DFT results

Calculations on the gas-phase protolysis Ni(CH2CHCH2)Cp + N2H4 → Ni(NH2NH)Cp + CH3CHCH2 with ωB97M-V//ωB97X-D3(BJ) (remark: this method missed its lab check on transition metals' reaction enthalpies) yield an enthalpy of reaction at 298 K of 21.7 kJ mol⁻¹, a ΔG of reaction at 100 °C and 1 bar of 12.8 kJ mol⁻¹, a ΔG of reaction at 200 °C and 1 bar of 10.5 kJ mol⁻¹, a ΔG of reaction at 300 °C and 1 bar of 8.2 kJ mol⁻¹ and a ΔG of reaction at 400 °C and 1 bar of 6.0 kJ mol⁻¹. With ωB97M-V//ωB97X-D3(BJ), we obtain for the metathesis reaction InF₃ + AlI₃ → InF₂I + AlFI₂ in the gas phase (remark: not checked against measurements) an enthalpy of reaction at 298 K of -129.5 kJ mol⁻¹, a ΔG of reaction at 100 °C and 1 bar of -136.5 kJ mol⁻¹, a ΔG of reaction at 200 °C and 1 bar of -138.6 kJ mol⁻¹, a ΔG of reaction at 300 °C and 1 bar of -140.7 kJ mol⁻¹ and a ΔG of reaction at 400 °C and 1 bar of -142.8 kJ mol⁻¹. With r²SCAN+rVV10//PBE0-D3(BJ), we obtain for the gas-phase reaction Pt(CH3)2(cod) → Pt(cyclo[CH2CH2CHCHCH2CHCHCH])(CH3) + CH4 (cod: 1,5-cyclooctadiene) (remark: not checked against measurements) a reaction enthalpy at 298 K of 107.0 kJ mol⁻¹. With ωB97M-V//PBE0-D3(BJ), we obtain for the gas-phase reaction Zr(nPr)Cl3 → ZrHCl3 + propene (remark: not checked against measurements) a reaction enthalpy at 298 K of 129.4 kJ mol⁻¹, a reaction free energy at 298 K and 1 bar of 82 kJ mol⁻¹, a reaction free energy at 500 K and 1 bar of 47 kJ mol⁻¹ and a reaction free energy at 700 K and 1 bar of 13 kJ mol⁻¹. With PBE0-D3(BJ)//ωB97X-D3(BJ), we obtain for the gas-phase ligand exchange RhCl(CO)2 + AlI3 → RhI(CO)2 + AlClI2 (remark: not checked against measurements) an enthalpy of reaction at 298 K of -38.1 kJ mol⁻¹. Calculations on the gas-phase reaction Si(NMe2)3(NEtMe) → SiH(NMe2)3 + MeN=CHMe with ωB97M(2)//PBE0-D3(BJ) (remark: not checked against measurements) yield a reaction enthalpy at 298 K of 146.3 kJ mol⁻¹. Calculations on the gas-phase reaction ZnEt2 + HF → ZnEtF + C2H6 with CCSD(T)//PBE0-D3(BJ) (remark: not checked against measurements) yield a reaction enthalpy at 298 K of -106.6 kJ mol⁻¹. Calculations on the gas-phase reaction Hf(NHiPr)(NMe2)3 → Hf(NH2)(NMe2)3 + propene with CCSD(T)//PBE0-D3(BJ) (remark: not checked against measurements) yield a reaction enthalpy at 298 K of 68.8 kJ mol⁻¹.